First-principles data

We ran r²SCAN on Sr substituting for Zr in BaZrO3 (I4/mcm) (1 in 8) and found that its total spin magnetic moment of the cell is 2 μB and its maximum site-projected spin moment is 0.227 μB. We ran GGA-PBEsol on Ti3Co2Cu intermetallic (P-3m1, no. 164) and found that its unit-cell edge length a is 4.186 Å, its unit cell dimension c is 5.172 Å, its mass per unit volume is 6.878 g cm⁻³, its average distance from each atom to its closest neighbor is 2.543 Å and its minimum distance between any two atoms is 2.529 Å. We ran r²SCAN+SOC on Al substituting for Ge in LaPd4Ge2 (P42/mnm) (1 in 8) and found that its average DOS within approximately ±0.4 eV of the Fermi level is 0.514 states/eV per atom. When a Bi atom occupying a Si lattice site (site 9 of 10) in Sn3GeSi10 (Cm, no. 8) (site fraction 1/50) is calculated with HSE06, the substitution energy E_sub is 1.50 eV. When Sn substituting for Al in Pt3Al (P4/mbm) (1 in 8) is calculated with r²SCAN, the average DOS within approximately ±0.4 eV of the Fermi level is 0.491 states/eV per atom. We ran OFR2 on a neutral Ga vacancy in Ba4Ag2Ga intermetallic (R-3m, no. 166) (28-atom cell, chemical potentials of the pure elements) (remark: doubtful: it includes the strain energy of another functional's geometry) and found that its defect formation energy is 0.83 eV. When ordered IrRhZnAl0.25In0.75 (P-43m, no. 215) is calculated with r²SCAN (remark: doubtful), the average DOS within approximately ±0.4 eV of the Fermi level is 0.313 states/eV per atom. We ran HSE06 on Ti5Ru4Ga intermetallic (P4/mmm, no. 123) and found that its calculated Eg is 0.00 eV. When a La atom occupying a Ba lattice site in BaPd5 intermetallic (P6/mmm, no. 191) (site fraction 1/6) is calculated with GGA-PBEsol, the substitution energy E_sub is -1.40 eV. We ran GGA-PBEsol on a neutral Zn vacancy in Sc3Cu2Zn3 intermetallic (P-62m, no. 189) (24-atom cell, chemical potentials of the pure elements) and found that its defect formation energy is 1.51 eV. We ran GGA-PBEsol on V11Pt intermetallic (Immm, no. 71) and found that its θD from the mean sound velocity is 399.5 K. When a (11-20) slab of ordered Ga0.5Al0.5As0.5Sb0.5 (R3m, no. 160) (4.2 Å thick film) is calculated with GGA-PBEsol, the CBM depth below vacuum is 3.78 eV. When Ga2Ge2TeS (P2/m) is calculated with r²SCAN+D3(BJ), the hole conductivity effective mass (directional harmonic mean) is 0.234 m_0. When a Mn atom occupying an Ir lattice site in Ca2IrRh3 intermetallic (R-3m, no. 166) (site fraction 1/4) is calculated with LDA, the average DOS within approximately ±0.4 eV of the Fermi level is 1.001 states/eV per atom, the spin polarization ratio near the Fermi energy is 0.40 %, the total spin magnetic moment of the cell is 4.584 μB and the maximum site-projected spin moment is 3.405 μB. We ran r²SCAN on Cd substituting for Bi in ZrPd6Bi (P4/mmm) (1 in 4) and found that its average DOS within approximately ±0.4 eV of the Fermi level is 0.305 states/eV per atom. When a (100) slab of Rb2NiCl5 (rubidium nickel chloride) (I4mm, no. 107) (17.6 Å thick film) is calculated with r²SCAN+rVV10, the maximum site-projected spin moment is 0.867 μB.